molybdenum (110) surface, bare before adsorption, with 28.6 × 10¹⁴ F atoms/cm² adsorbed, 0.84 nm² cell; rev-vdW-DF2//r2SCAN+rVV10 (remark: a rebuilt layer, which a real surface needn't reach; r2SCAN+rVV10 missed its lab check on level shifts); electron work function 6.83 eV; work function change upon surface modification 2.05 eV
IrAl (space group Pm-3m), free-standing 1.17 nm diameter [100] nanowire, 24 atoms per repeat, as Al12Ir12; RPBE on rescaled r2SCAN geometries (remark: this method missed its lab check on elements' work functions); Φ 4.47 eV